When a surface O atom (bonded to 2 H and 2 Al; donating 3 H bonds to O, donating an H bond to S; level with the adsorbate-free surface's top heavy atom) beside reacted MeSO3H (split into CH3O3S (with no bond to the surface) and H (on O)) on hydroxylated α-Al2O3(0001) termination with 15.3 μ-OH/nm² (areal coverage of 0.73 per square nanometer) is calculated with r2SCAN ΔSCF on r2SCAN+rVV10 geometries (remark: its lab check passed, but had no case like this; other products may be lower), the core-level O 1s binding energy (from the vacuum level of the adsorbate-free surface, calibrated to one measured line) is 537.62 eV, the core-level O 1s binding-energy shift (relative to the substrate's own line) is 3.38 eV, the initial-state part of the O 1s shift (relative to the substrate's own line) is 2.59 eV and the final-state (screening) part of the O 1s shift (relative to the substrate's own line) is 0.79 eV. When a surface O atom (bonded to Si, and to Hf of the adsorbate; 0.4 Å below the adsorbate-free surface's top heavy atom) beside the adsorbed product of the step O-Hf(C5H5)(NMe2)(OH)* + H2O → O-Hf(C5H5)(OH)2* + HNMe2 (earlier: HfCp(NMe2)3 binds at O-H and loses NMe2 as HNMe2, then H2O replaces the grafted group's NMe2 with OH, releasing HNMe2) on α-cristobalite SiO2(101) slab with single (Q3) silanols at a coverage of 4.9 nm⁻² (areal coverage of 0.61 per square nanometer) is calculated with r2SCAN ΔSCF on r2SCAN+rVV10 geometries (remark: its lab check passed, but had no case like this; the product may have lower forms), the core-level O 1s binding energy (from the vacuum level of the adsorbate-free surface, calibrated to one measured line) is 536.86 eV, the core-level O 1s binding-energy shift (relative to the substrate's own line) is -1.11 eV, the initial-state part of the O 1s shift (relative to the substrate's own line) is -0.50 eV and the final-state (screening) part of the O 1s shift (relative to the substrate's own line) is -0.61 eV. When an O atom (bonded to C, and to Hf of the surface) of intact adsorbed hexafluoroacetylacetone (enol) on bare monoclinic HfO2(-111) (coverage 0.76 per nm²) is calculated with HSE06 ΔSCF on r2SCAN+rVV10 geometries (remark: its lab check passed, but had no case like this; at best metastable, as a reacted form is lower), the core-level O 1s binding energy (from the vacuum level of the adsorbate-free surface, calibrated to one measured line) is 536.79 eV and the core-level O 1s binding-energy shift (relative to the substrate's own line) is 1.30 eV. When an O atom (in C4O4W; bonded to C) of the adsorbed product of the step W(CO)5* → W(CO)4* + CO* (earlier: W(CO)6 dissociates at its bond to CO) on bare (110)-oriented molybdenum surface (areal coverage of 0.89 per square nanometer) is calculated with PBEsol ΔSCF on r2SCAN+rVV10 geometries (remark: its lab check passed, but had no case like this; the product may have lower forms; a charge-transfer final state, so the main line may lie higher), the core-level O 1s binding energy (from the Fermi level, calibrated to one measured line) is 532.26 eV. When an O atom (in C2H4O2; bonded to C, and to Si of the surface) of reacted acetic acid (inserted into a surface Si-Si bond) on OH/H-terminated Si(100)-(2×1) (one of each per dimer, all OH on the same side of the dimer row) (areal coverage of 0.85 per square nanometer) is calculated with HSE06 ΔSCF on r2SCAN+rVV10 geometries (remark: other products may be lower), the core-level O 1s binding energy (from the vacuum level of the adsorbate-free surface, calibrated to one measured line) is 536.16 eV. We ran PBEsol ΔSCF on r2SCAN+rVV10 geometries on a surface O atom (bonded to H and 3 Ti; level with the surface's top heavy atom; one of 4 alike) of (111) surface of TiN with a full oxygen overlayer where the next nitrogen layer would lie and hydrogen on every third oxygen atom (remark: its lab check passed, but had no case like this; an idealized termination) and found that its core-level O 1s binding energy (from the Fermi level, calibrated to one measured line) is 532.58 eV. When an O atom (in OS; bonded to S, and to Ir of the surface) of reacted SOCl2 (split into OS (on Ir) and 2 × Cl (on Ir)) on bare (111)-oriented iridium surface (areal coverage of 0.98 per square nanometer) is calculated with PBEsol ΔSCF on r2SCAN+rVV10 geometries (remark: other products may be lower), the core-level O 1s binding energy (from the Fermi level, calibrated to one measured line) is 530.31 eV. When a surface O atom (bonded to Al, and to Hf of the adsorbate; accepting an H bond from N; level with the adsorbate-free surface's top heavy atom) beside the adsorbed product of the step O-H* + Hf(NMe2)4 → O-Hf(NMe2)3* + HNMe2 on (OH + H)/AlN(10-10) (one Al-OH bond per top Al, one N-H bond per top N) (areal coverage of 1.08 per square nanometer) is calculated with HSE06 ΔSCF on r2SCAN+rVV10 geometries (remark: its lab check passed, but had no case like this; the surface is metastable, as it has a lower form; the product may have lower forms), the core-level O 1s binding energy (from the vacuum level of the adsorbate-free surface, calibrated to one measured line) is 534.46 eV. When an O atom (in CO; bonded to C, and to Zn of the surface) of reacted CO (turned into CHO2 (with OH from the slab, on In and Zn)) on amorphous InGaZnO4 surface with OH at an areal density of 6.9 nm⁻² (areal coverage of 0.86 per square nanometer) is calculated with r2SCAN ΔSCF on r2SCAN+rVV10 geometries (remark: its lab check passed, but had no case like this; one small patch, and a learned potential made the glass; the surface is metastable, as it has a lower form; other products may be lower), the core-level O 1s binding energy (from the vacuum level of the adsorbate-free surface, calibrated to one measured line) is 537.20 eV, the core-level O 1s binding-energy shift (relative to the substrate's own line) is 2.65 eV, the initial-state part of the O 1s shift (relative to the substrate's own line) is 1.43 eV and the final-state (screening) part of the O 1s shift (relative to the substrate's own line) is 1.22 eV. We ran PBEsol ΔSCF on r2SCAN+rVV10 geometries on a surface O atom (bonded to 3 Zn, and to Zn of the adsorbate; level with the adsorbate-free surface's top heavy atom) beside the adsorbed product of the step O-H* + ZnEt2 → O-ZnEt* + C2H6 on hydroxylated wurtzite ZnO(0001), with 5.6 bridging OH per nm² (coverage 0.92 per nm²) (remark: its lab check passed, but had no case like this; the slab has an unscreened polarization field; the slab's own field lowers the top's lines by roughly 0.2 eV against the substrate's; the product may have lower forms) and found that its core-level O 1s binding energy (from the vacuum level of the adsorbate-free surface, calibrated to one measured line) is 532.84 eV and its core-level O 1s binding-energy shift (relative to the substrate's own line) is -0.69 eV.